Ag₂Si₂Sr (space group I4/mmm), neutral Si self-interstitial (Siᵢ), 25-atom simulation cell by r²SCAN -> largest atomic shift in the host crystal 2.160 Å